Computed values

HSE06 predicts that HfSSe [F-43m, cubic] has a computed minimum direct energy gap of 0.99 eV. r²SCAN gives TiIn3 [I4/mmm] a cell volume per atom of 21.0 Å^3/atom. time-dependent LDA gives AlHS2 [Pna2_1, orthorhombic] a main peak position of the TDDFT energy-loss function of 18.4 eV. the Wannier-Mott model (on r2SCAN's masses and permittivity) predicts that LiSbSe2 [C2/c] has an effective Bohr radius of the Mott-Wannier exciton of 64.5 Å and an exciton binding energy in the hydrogenic Wannier model of 0.008 eV. r²SCAN gives BaCeO4Rb2 [C2/m, monoclinic] an E_f of -2.63 eV per atom. G0W0 from r2SCAN (with r2SCAN's spin-orbit coupling added) gives Na2SrCdSb2 [Pmc21] a computed minimum direct band gap (G0W0+SOC) of 0.81 eV and a computed G0W0+SOC direct–fundamental gap difference of 0.00 eV. r²SCAN predicts that GeNiS [Pca2_1, orthorhombic] has a density of 6.11 g cm⁻³, a formation energy with respect to competing phases of -47 meV/atom and an E_coh of 4.24 eV per atom. r²SCAN gives CuGaIn2Tl [P4/nmm, tetragonal] (without spin polarization) an E_f of 0.00 eV per atom.